Simulation summary

crystal; case; theory; remark; isotropic part of the ²⁵Mg hyperfine tensor [MHz]; anisotropic ²⁵Mg hyperfine coupling constant b (A∥ = a + 2b) [MHz]
rock-salt magnesia; N–vacancy defect pair (NO–VMg), charge 0, spin 1/2, about Cs symmetry, nucleus: Mg with 5 O at 2.00 to 2.15 Å, 2.55 Å from the atom with the most spin; HSE06; "this charge is never the stable one; the isotropic part lacks core polarization"; 0.22; -0.36